* CuO (P42/mmc), neutral oxygen vacancy, biaxial ε∥ = +1.5% on (001), 32 atoms/cell: revTPSS density of states within about 0.4 eV of the Fermi energy 0.559 states/eV per atom